With PBE, we obtain for RbCa4AsO3 [P-6m2] (+1.6% uniaxial strain along [0001], other dimensions held) a lowest optical-branch frequency at the BZ center (negative for an imaginary mode) of -29.85 cm-1, a ⟨ε_∞⟩ of 4.374 and a directionally averaged long-wavelength refractive index of 2.091.

With rev-vdW-DF2, we obtain for Al2 As2 Na1 [R-3m] a V/N of 22.4 Å³/atom.

Calculations on Co1 Cu3 [Pm-3m] with EAM (force field) yield a V/N of 11.6 Å³/atom.

With rSCAN, we obtain for In1 Lu1 O8 Ta2 [P2] (+3% biaxial strain in the (001) plane) (remark: doubtful) a direction-averaged hole mass m_h (harmonic mean) of 2.145 m₀.

With PBE+SOC, we obtain for Ag1 Li1 S1 [P4/nmm] a V/N of 16.3 Å³/atom.

Calculations on rutile germanium(IV) oxide [P4_2/mnm] (-1.6% uniaxial strain along [100]) with WC yield a lowest optical-branch frequency at the BZ center (negative for an imaginary mode) of 120.0 cm-1.

Calculations on CdHgSTe [P4/mmm] (on the lattice of GeHgSTe) with r2SCAN (remark: doubtful) yield an average electron speed at the Fermi level of 8.930 10⁵ m/s.

With r2SCAN, we obtain for CsCl-type LiAg [Pm-3m] a compression modulus of 44 GPa.

Calculations on trilithium arsenide [P6_3/mmc] (on the lattice of Li3P) with WC yield a calculated energy band gap of 0.53 eV.

With WC, we obtain for Ge2 Mn1 Zn2 [Imm2] a DOS within ~0.2 eV of E_F of 0.432 states/eV per atom, an electron spin polarization in an energy window around E_F of -19.40 % and a largest local magnetic moment (spin contribution) of 2.980 Bohr magnetons.

Calculations on Co2PtNi [Pmmm] (on the lattice of Co2PtPd) with PBEsol yield a net spin moment of 1.20 Bohr magnetons per atom.

With r2SCAN+D3(BJ), we obtain for Mo1 Se2 Te2 W1 [P-6m2] a unit-cell parameter a of 3.408 Å, a unit-cell edge length c of 13.62 Å, a density of 8.394 g/cm^3 and a mean nearest-neighbor separation of 2.626 Å.